compound & system & functional & remark & infrared intensity (per cell, field normal to the surface) [km/mol] \\
\hline
amorphous SiO2 with 4.1 OH per nm² & band of the twist of CH2 bonded to C and N (mixed with the rock of CH3 bonded to C; the lower in wavenumber of 2 such; one mode per cell) at the reacting site before the step (O)2Hf(NEtMe)2* + H2O → (O)2Hf(NEtMe)(OH)* + HNEtMe (earlier: Hf(NEtMe)4 binds at O-H and loses NEtMe as HNEtMe, then the grafted group loses NEtMe as HNEtMe to another O-H), 1.5 nm² cell & PBEsol & not checked against measurements; one small patch, and a learned potential made the glass & 0.0 \\